First-principles data

InO(OH) (indium oxide hydroxide) [Pmn2₁]; r2SCAN; crystal density 6.12 g cm⁻³; ΔE vs. competing phases -3 meV atom⁻¹; cohesive energy per atom 4.16 eV atom⁻¹; vs observed: density = 6.25 g/cm³ (X-ray density)
Mn₂V₃O₈ [P6₃]; HSE06; calculated VBM–CBM gap 2.34 eV
TaGe [P2₁3], (221) surface plane; r2SCAN; surface energy σ 2.09 J m-2
MgNi₂P [Pnma]; r2SCAN; crystal density 5.71 g cm⁻³; ΔE vs. competing phases -14 meV atom⁻¹; cohesive energy per atom 4.18 eV atom⁻¹; total DOS at the Fermi energy 0.35 per eV per atom
ordered Mg₀.₅Zn₀.₅S [P-4m2]; r²SCAN+rVV10; elastic shear modulus 26 GPa; E 69 GPa
alpha-diboron trioxide; r2SCAN; bulk modulus B0 51 GPa; vs observed: B2O3 (amorphous): bulk modulus = 12.83 GPa (adiabatic, from measured elastic constants, Brillouin scattering)
Mg2HgTe3 [Cc]; HSE06; average volume per atom 34.3 Å3/atom
CoF₂ (cobaltous fluoride) [P4₂/mnm], (210) surface plane; r2SCAN (remark: may be polar); surface energy σ 0.81 J m-2
Tl₈S₃I₂ [C2/m]; GW (G0W0@r²SCAN); calculated VBM–CBM gap 1.74 eV
CaInF5 [C2/c]; r2SCAN; crystal density 5.03 g cm⁻³; ΔE vs. competing phases 11 meV atom⁻¹; cohesive energy per atom 4.68 eV atom⁻¹
SrIr4B4 [P42/n]; PBEsol; average volume per atom 12.8 Å3/atom
Tm₁₁Ir₄In₉ [Cmmm]; r2SCAN; heat of formation -0.79 eV atom⁻¹